First-principles data

compound; space group; case; functional; remark; result
LuNiAl2; Cmcm; on the lattice of LuNiIn2; LDA; doubtful: the average over energy may be far from the value at the Fermi level itself, and can even change the other way; DOS near EF (about ±0.2 eV) 0.485 states/eV per atom
Pb₂Sr₃O₇; I4/mmm; -; r²SCAN; -; electron effective mass m* 0.30 m0
InPdF₆; P1̄; +2.4% uniaxial strain parallel to [100]; SevenNet-0 (machine-learned potential); -; "E_strained − E_unstrained 0.397 meV per atom; axial stress under uniaxial loading (tensile positive) 0.380 GPa"
MnTiO₄; P2₁/c; -1% (001) biaxial strain; r²SCAN; -; "a-axis length 5.309 angstrom; b 4.464 angstrom; c 5.366 angstrom; density 4.754 g/cc; mean NN distance 1.888 angstrom; minimum distance from Mn to its nearest neighbors 1.864 angstrom"